Computed values

CH3CH* + O* -> CH2CH* + OH* on Ru (10-15) by r2SCAN+rVV10//rev-vdW-DF2 (remark: not checked against measurements) → reaction energy (each species adsorbed separately) -0.07 eV